Calculated properties

| Crystal | Space group | Theory | Formation energy [eV per atom] |
|---|---|---|---|
| aluminum gallium nitride (Al5GaN6) | P3m1, #156 | PET-OMAD-S (machine-learned potential) | -1.34 |